Calculated properties

Within r2SCAN, La₈RuRh₅ (I-4) is found to have an elastic modulus c16 of -1.7 GPa.